Formula	Symmetry	Case	Method	Remark	Formation energy [eV]
MgSnSi2O6	-	neutral antisite Mg on the Si sublattice (Mg_Si) in a sheet, 30-atom cell, from the pure elements	LDA	doubtful: it includes the strain energy of another functional's geometry	5.25
monoclinic ScBi3O6	P21/c	neutral missing Sc atom (v_Sc), 40-atom cell, from the pure elements	HSE06	doubtful: it includes the strain energy of another functional's geometry	10.50
GeTe	-	neutral Te vacancy in a sheet, 36-atom cell, Ge-rich	PBEsol	-	1.72
Mg2Cd2HgTe5	C2	neutral Te vacancy (next to 1 Cd, 1 Hg and 2 Mg), 30-atom cell, from the pure elements	r²SCAN+D3(BJ)-ATM+SOC	doubtful: it includes the strain energy of another functional's geometry	2.55
orthorhombic ordered Sn0.25Si0.25Ge0.5	Amm2	neutral H interstitial (H_i), 32-atom cell, from the pure elements	rMS-RPBEl	doubtful: it includes the strain energy of another functional's geometry	1.38
trigonal Rb2LiAlH6	P-3m1	neutral O interstitial (O_i), 60-atom cell, from the pure elements	r²SCAN+rVV10	-	-3.87
monoclinic K2AuAsS4	P21/m	neutral missing As atom (v_As), 32-atom cell, from the pure elements	r²SCAN	-	2.23
PbTi2O5	Pmmn	neutral Ti vacancy, 32-atom cell, from the pure elements	MACE-MPA-0 (machine-learned potential)	-	11.07
monoclinic ordered AlP0.25As0.75	Pm	neutral missing P atom (v_P), 32-atom cell, from the pure elements	r²SCAN	-	4.74
monoclinic Mg3Cd2HgS6	Cm	neutral missing S atom (v_S) (site 2 of 6), 36-atom cell, from the pure elements	r²SCAN	-	2.42
trigonal RbAg3Te2	P-3m1	neutral H interstitial (H_i), 36-atom cell, from the pure elements	HSE06	-	1.50
tetragonal Ca2IrCuN	P4/mmm	neutral missing Cu atom (v_Cu), 30-atom cell, from the pure elements	HSE06	doubtful: it includes the strain energy of another functional's geometry	0.04
triclinic In4Ga3Te6Se	P-1	neutral antisite Se on the In sublattice (Se_In) (next to 1 Se and 5 Te), 28-atom cell, from the pure elements	BEEF-vdW	doubtful: it includes the strain energy of another functional's geometry	0.89
Ni2Au3CuSn6	P-3m1	neutral Cu-on-Au antisite (next to 1 Cu, 1 Ni and 6 Sn), 36-atom cell, from the pure elements	BLYP	doubtful: it includes the strain energy of another functional's geometry	-0.03
monoclinic ordered Y3Sc0.5Al0.5N4	P2/m	neutral Sc interstitial (Sc_i), 32-atom cell, from the pure elements	r²SCAN	-	0.63
InGa5P2As4	Cm	neutral As vacancy (site 4 of 4), 36-atom cell, from the pure elements	MACE-MPA-0 (machine-learned potential)	-	2.89
InGaAlP3	Cc	neutral P-on-Al antisite, 36-atom cell, from the pure elements	HSE06	doubtful: it includes the strain energy of another functional's geometry	3.64
orthorhombic BaCaZnSb2	Cmc21	neutral missing Sb atom (v_Sb) (8-fold site), 30-atom cell, from the pure elements	PET-OMAD-S (machine-learned potential)	-	2.50
ScHfN2	P63/mmc	neutral Sc-on-Hf antisite, 32-atom cell, from the pure elements	r²SCAN	doubtful	-0.44
hexagonal HfN	P63/mmc	neutral C interstitial (C_i), 36-atom cell, N-rich	PBEsol	-	4.80
Mg2Ir5AlB2	P4/mbm	neutral Mg-on-Al antisite, 40-atom cell, from the pure elements	SevenNet-l3i5 (machine-learned potential)	-	1.51
Ta2Ru3In	P4/mmm	neutral In-on-Ru antisite (next to 6 Ru and 8 Ta), 24-atom cell, from the pure elements	PBEsol	-	2.38
tetragonal WPt14Pd	P4/mmm	neutral missing Pt atom (v_Pt) (site 1 of 5), 32-atom cell, from the pure elements	PET-OMat-S (machine-learned potential)	-	0.68
TaIrZn2	I-4m2	neutral Ir-on-Zn antisite (site 2 of 2), 32-atom cell, from the pure elements	r²SCAN+rVV10	-	-0.40
orthorhombic CaMg2S3	Immm	neutral Cu interstitial (Cu_i), 30-atom cell, from the pure elements	PBEsol	-	2.92
orthorhombic Ta2Rh3Ni3	Pmmm	neutral antisite Ni on the Rh sublattice (Ni_Rh) (site 1 of 3), 32-atom cell, from the pure elements	r²SCAN	doubtful: it includes the strain energy of another functional's geometry	0.47
tetragonal Pd6AuAg	P4/mmm	neutral missing Pd atom (v_Pd) (next to 4 Ag and 8 Pd), 32-atom cell, from the pure elements	PBEsol	-	1.40
cubic CrAl	Fd-3m	neutral missing Cr atom (v_Cr), 32-atom cell, Cr-rich	PBEsol	-	2.29
hexagonal SrRh6As4	P-6m2	neutral antisite As on the Rh sublattice (As_Rh) (12-fold site), 33-atom cell, from the pure elements	r²SCAN	-	2.65
tetragonal Sr2Pt3AgAl4	P-4m2	neutral missing Al atom (v_Al) (site 2 of 3), 30-atom cell, from the pure elements	HSE06	doubtful: it includes the strain energy of another functional's geometry	2.08
triclinic In6AlPSb6	P1	neutral missing In atom (v_In) (site 2 of 6), 28-atom cell, from the pure elements	PBEsol	doubtful	2.51
monoclinic Zr3Co8Ni	Cm	neutral missing Co atom (v_Co) (site 3 of 4), 36-atom cell, from the pure elements	BEEF-vdW	doubtful: it includes the strain energy of another functional's geometry	1.84